Simulation summary

With r2SCAN+rVV10 with independent particles and HSE06's gap, we obtain for monoclinic Si2P6O3F2 (space group P2) an electronic permittivity by independent particles of 5.63, a spread of the onset of absorption between polarisations of 1.90 eV, a limiting solar efficiency of a film 500 nm thick of 33.3 % and an absorption coefficient at 589 nm of 4.81 per μm. With r2SCAN+rVV10 with independent particles and HSE06's gap, we obtain for SrInPO4 (space group Pnma) an electronic permittivity by independent particles of 3.95, a Abbe number of 17.1, a spread of the onset of absorption between polarisations of 0.15 eV and an absorption coefficient at 589 nm of 0.00 per μm. Calculations on monoclinic LiYSe2 (space group Cm) with an independent-particle absorption spectrum (r2SCAN+rVV10, shifted to HSE06's gap) yield an electronic permittivity by independent particles of 6.15, a long-wave birefringence by independent particles of 0.063, a long-wave refractive index by independent particles of 2.48, a spread of the onset of absorption between polarisations of 0.40 eV and a computed height of the onset of absorption above the band gap of 1.35 eV. Calculations on double perovskite Ba2CaMoO6 with r2SCAN with independent particles and HSE06's gap yield an electronic permittivity by independent particles of 4.58, a Abbe number of 18.5, a spread of the onset of absorption between polarisations of 0.00 eV and an absorption coefficient at 589 nm of 0.00 per μm. Calculations on rhombohedral Li4CdP2 (space group R3m) with r2SCAN+rVV10 with independent particles and r2SCAN+rVV10's gap yield an electronic permittivity by independent particles of 8.27 and a spread of the onset of absorption between polarisations of 0.09 eV. With r2SCAN+rVV10 with independent particles and HSE06's gap, we obtain for rhombohedral BiInSe2I (space group R3m) (gap: HSE06, wavelength: 589, thickness: 500) an electronic permittivity by independent particles of 9.14. With r2SCAN+rVV10 with independent particles and HSE06's gap, we obtain for tetragonal Ba2AuInO5 (space group P4/mmm) an electronic permittivity by independent particles of 4.70, a spread of the onset of absorption between polarisations of 0.17 eV, a limiting solar efficiency of a film 500 nm thick of 4.7 % and an absorption coefficient at 589 nm of 0.00 per μm. With r2SCAN+rVV10 with independent particles and r2SCAN+rVV10's gap, we obtain for orthorhombic K2NaGaP2 (space group Ibam) an electronic permittivity by independent particles of 6.65 and a spread of the onset of absorption between polarisations of 0.19 eV. Calculations on orthorhombic TiOBr2 (space group Imm2) with r2SCAN+rVV10 with independent particles and HSE06's gap yield an electronic permittivity by independent particles of 5.06, a spread of the onset of absorption between polarisations of 0.11 eV, a limiting solar efficiency of a film 500 nm thick of 6.4 % and an absorption coefficient at 589 nm of 0.00 per μm. Calculations on hexagonal Rb2Te2 (space group P-62m) (gap: HSE06, wavelength: 500, thickness: 500) with r2SCAN+rVV10 with independent particles and HSE06's gap yield an electronic permittivity by independent particles of 4.32. Calculations on ScAlCO (space group R-3m) (gap: HSE06, wavelength: 589, thickness: 500) with r2SCAN with independent particles and HSE06's gap yield an electronic permittivity by independent particles of 6.85. Calculations on monoclinic AgRa2O3 (space group C2/m) with r2SCAN with independent particles and r2SCAN's gap yield an electronic permittivity by independent particles of 11.24 and a spread of the onset of absorption between polarisations of 1.60 eV. Calculations on rhombohedral RbBr2Cl (space group R3m) with r2SCAN+rVV10 with independent particles and HSE06's gap yield an electronic permittivity by independent particles of 3.98, a spread of the onset of absorption between polarisations of 0.01 eV, a limiting solar efficiency of a film 500 nm thick of 1.1 % and an absorption coefficient at 589 nm of 0.00 per μm. With r2SCAN+rVV10 with independent particles and HSE06's gap, we obtain for monoclinic Rb4Hg3Sn3F18 (space group C2/m) an electronic permittivity by independent particles of 2.90, a spread of the onset of absorption between polarisations of 2.23 eV and an absorption coefficient at 589 nm of 0.00 per μm. Calculations on Si2P4O3F2 (space group P21) with r2SCAN+rVV10 with independent particles and HSE06's gap yield an electronic permittivity by independent particles of 5.08, a spread of the onset of absorption between polarisations of 1.78 eV, a limiting solar efficiency of a film 500 nm thick of 28.8 % and an absorption coefficient at 589 nm of 7.44 per μm. Calculations on hexagonal Zn4Al4Mo3O16 (space group P6_3mc) with r2SCAN with independent particles and HSE06's gap yield an electronic permittivity by independent particles of 4.91, a Abbe number of 11.7, a spread of the onset of absorption between polarisations of 0.18 eV, a limiting solar efficiency of a film 500 nm thick of 4.4 % and an absorption coefficient at 589 nm of 0.00 per μm.